According to DFT-HSE06, a (10-11) slab of ZrBr2 [R-3] (14.5 Å thick) has a theoretical Eg (direct) of 0.722 eV. At the DFT (LDA) level, Al3Ga4Sb7 [R3] shows a theoretical max. energy gap near EF of 0.508 eV and a theoretical E_LUMO − E_HOMO of 0.508 eV.